formula	space group	system	theory	remark	result
Ni<sub>3</sub>Li<sub>5</sub>N<sub>3</sub>	P-62m, No. 189	r2SCAN structure	r2SCAN + Boltzmann transport with a constant relaxation time	this method missed its lab check on Hall coefficients for a constant mean free path; a component's sign depends on the scattering that is assumed; so anisotropic that a polycrystal's value can lie far from the mean; numerically unsure, as it hardly conducts in one direction	ordinary Hall coefficient R<sub>0</sub> at 295 K in a weak field parallel to a (negative for electron-like carriers) -0.542 ×10⁻¹⁰ m³/C; R<sub>H</sub> (ordinary, B → 0, B ∥ c, T = 295 K, negative if electron-like) -18.8 ×10⁻¹⁰ m³/C; directionally averaged low-field Hall coefficient R<sub>0</sub> at T = 295 K -6.63 ×10⁻¹⁰ m³/C
gas-phase reaction Ca(dmamp)2 → Ca(dmamp) + dmamp	-	dmamp: 1-dimethylamino-2-methyl-2-propoxo	ωB97M(2)//PBE0-D3(BJ)	not checked against measurements	ΔH<sub>diss</sub>(298 K) of the bond 453.1 kJ mol⁻¹
tetragonal (P4mm) BaTiO<sub>3</sub>(001) sandwiched between short-circuited Pt(001) electrodes	-	13 cation planes thick, ending in BaO, fcc Pt strained to fit the film, abrupt single-domain model	r2SCAN+rVV10	the same calculation in HSE06 missed its lab check	n-type SBH (polarization away from the interface) 0.59 eV; n-type SBH (polarization into the interface) 1.02 eV; hole Schottky barrier height with polarization pointing away from the interface 1.65 eV; p-type SBH (polarization into the interface) 1.21 eV
amorphous In-Ga-Zn-O (In:Ga:Zn = 1:2:1)	-	O atom (neighbours Zn at 1.98 Å (which has 5 O), Ga at 2.01 Å (5 O), In at 2.18 Å (5 O), In at 2.25 Å (5 O); 2.79 Å from the defect) at an O vacancy (charge +2; the missing O was bonded to 3 In; nearest metals In at 2.3 Å, In at 2.5 Å, In at 2.7 Å, Ga at 3.3 Å and Ga at 3.9 Å)	r2SCAN ΔSCF	not checked against measurements; a learned potential made the glass; without the cell's charged background, about 0.2 eV higher per unit of positive charge	O 1s core-level binding energy shift relative to the O average in the defect-free film 0.23 eV
amorphous Ga-Zn mixed oxide with a molar Ga-to-Zn ratio of 1:5	-	Ga atom (neighbours O at 1.82, 1.83 and 1.91 Å; nearest metal Zn at 2.52 Å; 4.7 Å from the defect) with the most spin in its sphere at an O vacancy holding one H (charge 0; as H on metal; the missing O was bonded to 1 Ga and 3 Zn; nearest metals Ga at 1.7 Å, Zn at 2.2 Å, Zn at 2.3 Å, Zn at 2.7 Å and Zn at 3.3 Å)	LAK on r2SCAN geometries	a learned potential made the glass; it may ionize in a larger cell; this form is never the stable one in HSE06	N<sub>s</sub>↑ − N<sub>s</sub>↓ in the atom's PAW sphere 0.094 electrons; spin-up minus spin-down p occupancy of the atom's PAW sphere 0.109 electrons; d-projected spin population within the atomic PAW sphere 0.010 electrons
the aqueous cleavage of the Si-N bond of SiF3-N(SiH3)2 (a cluster model of silicon nitride) by water (helped by NH3)	-	3 further explicit waters, etchant at 1 mol/L, associative path	B3LYP-D4/C-PCM	this method missed its lab check; ωB97M-V's Si-N barriers are far below those from measured etch rates	free-energy increase ΔG at 25 °C between the two states identified by ωB97M-V as setting the barrier 56.9 kJ mol⁻¹
the gas-phase ligand exchange RuOF4 + SiH3N(CH3)2 → RuO(N(CH3)2)F3 + SiH3F	-	-	transition-state theory with Eckart tunneling on ωB97M-V//ωB97X-D3(BJ)	not checked against measurements; in ωB97M-V at 300 °C it's limited by collisions, so only an upper bound; overstated, as the saddle lies below the reactants	decadic logarithm of the fraction of reactive collisions in the infinite-pressure limit at 100 °C 0.0; decadic logarithm of the fraction of reactive collisions in the infinite-pressure limit at 200 °C 0.0; decadic logarithm of the fraction of reactive collisions in the infinite-pressure limit at 300 °C 0.0; decadic logarithm of the fraction of reactive collisions in the infinite-pressure limit at 400 °C -0.1
gallium mononitride	-	H interstitial defect (H<sub>i</sub>), charge +1	DFT (PBEsol)	rough, as an atom is too loosely held to be harmonic	H self-force constant along the softest principal axis 1.1 eV/Å²; on-site force constant of H along the intermediate principal axis 1.1 eV/Å²; H self-force constant along the stiffest principal axis 42.5 eV/Å²
dissociative electron attachment to gas-phase B(CF<sub>3</sub>) giving CF<sub>3</sub>⁻ and B	-	-	B2GP-PLYP-D3(BJ)//ωB97X-D3(BJ)	not checked against measurements	thermochemical reaction threshold ΔE(0 K) 1.57 eV
oxygen vacancy in TaN(001)/amorphous HfO<sub>2</sub>/TaN(001) capacitor stack with 4.8 nm⁻² of additional oxygen	-	5.7 Å from the electrode's outer plane at interface 1, in the amorphous HfO2, at a site bonded to 3 Hf, 8.0×10¹³ per cm²	HSE06 hybrid DFT	one site in one model; only metastable here	defect charge state q at the Fermi level of the electrode 1 e; Bader charge transfer from defect to electrode, in electrons gained by the electrode 0.52; shortest Hf-Hf distance across the vacancy 3.61 Å
gas-phase reaction Rh(hfac)(cod) + H2 → RhH(cod) + Hhfac	-	cod: 1,5-cyclooctadiene, hfac: hexafluoroacetylacetonato	ωB97M-V//PBE0-D3(BJ)	not checked against measurements; the saddle lies below the separated products; oxidative addition wasn't searched	one-step barrier height in enthalpy at 298 K with respect to the free reactants 111.8 kJ mol⁻¹; ΔG^‡ at 298 K, 1 bar for one step, referenced to isolated reactants 143 kJ mol⁻¹; ΔG^‡ at 500 K, 1 bar for one step, referenced to isolated reactants 166 kJ mol⁻¹; ΔG^‡ at 700 K, 1 bar for one step, referenced to isolated reactants 191 kJ mol⁻¹
H at the (11-21)[1-100] symmetric tilt grain boundary in hcp Ru	-	most stable interstitial site, one solute atom per 0.84 nm²	r2SCAN meta-GGA	this method missed its lab check	solute binding energy relative to an interstitial site in bulk Ru, negative if bound 0.01 eV
titanium disilicide	Fddd, No. 70	Br hopping between interstitial positions, at rest Br takes a site of Si and pushes that atom out, with a the shortest axis and c the longest, in the fastest direction, along [001], under 1 bar each of HBr and H2, as if the solution stayed dilute and no compound formed	PBEsol + harmonic transition-state theory on rescaled r2SCAN geometries and vibrations	not checked against measurements; the small cell strains the saddle, raising its energy	log10 P (permeability in atoms/m/s, T = 100 °C) -72.3; log10 P (permeability in atoms/m/s, T = 400 °C) -32.6; log10 P (permeability in atoms/m/s, T = 800 °C) -14.1
amorphous Al<sub>2</sub>O<sub>3</sub> with 7.2 OH per 100 Å² of surface	-	reaction O-H* + MoCl5 → O-MoCl4* + HCl at a full inhibitor layer of methanesulfonic acid (bound by MeSO3H + OH* → CH3SO3* + H2O; 3.6 per nm²), less one molecule per cell,, 1.11 nm² cell, gas at 10 Pa	transition-state theory on r2SCAN+rVV10	not checked against measurements; one patch of a glass that a learned potential made; the slab has a lower form; with estimated vibrations	log10(r<sub>net</sub> / s⁻¹) per site at 250 °C, competing reactions neglected 2.1; log10(r<sub>net</sub> / s⁻¹) per site at 400 °C, competing reactions neglected 1.6; log10(r<sub>net</sub> / s⁻¹) per site at 550 °C, competing reactions neglected 1.2
CH3N(C)CHCH adsorbed on Al/Co-terminated CoAl(110)	-	-	RPBE//rev-vdW-DF2	the same calculation in rev-vdW-DF2 missed its lab check; the program warned about an electronic state	formation energy referenced to gas-phase CH<sub>4</sub>, NH<sub>3</sub> and H<sub>2</sub> 5.33 eV
am-Ga<sub>2</sub>O<sub>3</sub>	-	Ga atom (bonded to 5 O; 2.46 Å from the defect) at an O vacancy (charge +2; the missing O was bonded to 3 Ga; nearest metals Ga at 2.4 Å, Ga at 2.5 Å, Ga at 2.6 Å, Ga at 3.5 Å and Ga at 3.5 Å)	r2SCAN meta-GGA	not checked against measurements; a learned potential made the glass; includes a lasting rearrangement of the glass; without the cell's charged background, about 0.2 eV higher per unit of positive charge; with the core hole its sign may differ	Ga 1s binding energy shift in the initial-state approximation, relative to the Ga mean in the pristine film 0.19 eV; ΔE<sub>B</sub>(Ga 1s, initial state) with respect to the same site in the defect-free cell -0.01 eV